Simulation summary

Formula & Symmetry & Functional & Theoretical maximum gap around the Fermi energy [eV] & Theoretical energy separation between the highest filled and lowest empty states [eV] \\
\hline
Ba2InGaO5 & Ima2 & DD-RSH-CAM & 4.252 & 4.252 \\